Formula; Theory; Remark; Activation barrier from the adsorbed reactant [eV]
the reaction Al(CH3CH(CH2)CH3)2(Cp)* → Al(CH3CH(CH2)CH3)2* + (Cp)* on Al/Ru-terminated RuAl(110); RPBE//rev-vdW-DF2; an adsorbate's ring lies on the surface, and has nearly left its metal; 0.09